DFT results

Compound	Symmetry	System	Theory	Remark	Calculated E<sub>g</sub> [eV]	measured
VPt4Pd2	C2/m	(100) surface, 8.6 Å film	HSE06	-	0.00	-
double perovskite MnCoLa<sub>2</sub>O<sub>6</sub>(0 1 0) surface	P2<sub>1</sub>/c	10.8 Å slab	PBEsol	-	0.00	-
ordered ScP<sub>0.5</sub>As<sub>0.5</sub>	R-3m	-	HSE06	-	0.00	-
Au<sub>2</sub>Ta<sub>3</sub>(0 0 1) surface	I4/mmm	22.8 Å slab	HSE06	-	0.00	-
IrCo8	I4/mmm	(001) surface, 5.3 Å film	HSEsol	-	0.00	-
Hf3GaN	Cmcm	(110) surface, 6.4 Å film	HSE06	-	0.00	-
Pb3Sn3Te2Se4	Cm	-	LDA	doubtful: the gap is so narrow that the bands may be crossed or inverted	0.10	-
Ga<sub>4</sub>In<sub>2</sub>Te<sub>3</sub>S<sub>3</sub>	Cm	free-standing 2D crystal, 1-layer slab	r²SCAN+D3(BJ)	-	1.76	-
In<sub>8</sub>ZnAg<sub>3</sub>	-	film with its surfaces parallel to the (111) planes, film thickness ~11 Å	HSE06	-	0.00	-
PdBaAs	P-6m2	-	r²SCAN	-	0.00	-
Al<sub>6</sub>Cu<sub>2</sub>AgNi	Cm	-	HSE06	-	0.00	-
Ca2Cu2Si	C2/c	(010) surface, 11.0 Å film	HISS	-	0.00	-
HfBa<sub>2</sub>O<sub>4</sub>(0 0 1) surface	I4/mmm	13.3 Å slab	r²SCAN	doubtful: the cell, or its vacuum, may be too small for this result	3.24	-
ZnMg<sub>2</sub>Cd<sub>3</sub>Se<sub>5</sub>Te	Cm	-	HSE06	-	1.97	-
Zn<sub>3</sub>CdMgTe<sub>5</sub>(1 0 0) surface	Imm2	8.8 Å slab	MS2	-	1.98	-
Ga<sub>2</sub>PtIrBa	P4/nmm	-	HSE06	-	0.00	-
MnCoPtGa	F-43m	(110) surface, 8.4 Å film	MS1	-	0.00	-
IrBaGe(1 0 0) surface	P4/nmm	6.3 Å slab	HSE06	-	0.00	-
rutile GeO<sub>2</sub>	P4<sub>2</sub>/mnm	-	MGGAC	-	2.97	optical gap = 5.35 eV (rutile, direct-allowed transition)
Cs2BaZn2S4	C2/m	-	HSE06	-	3.16	-
Ir4Cu	I4/m	(101) surface, 9.6 Å film	HSEsol	-	0.00	-
SnNiTiS<sub>3</sub>	P2<sub>1</sub>/m	free-standing 2D crystal, 2L	HSE06	-	0.00	-
Ru<sub>6</sub>MoCr	P-6m2	-	MS0	-	0.00	-
CoNiZnGe	F-43m	-	PBEsol	-	0.00	-